According to rev-vdW-DF2, Mo(N(CH3)2)4 adsorbed on Mo(110) precovered with 14.3 Si per nm² (1.75 nm² cell) (remark: includes a transfer of charge that depends on the cell, and is probably overstated) has a longest Mo–N bond in the adsorbed species of 1.95 Å and an intra-adsorbate C–N bond length of 1.46 Å.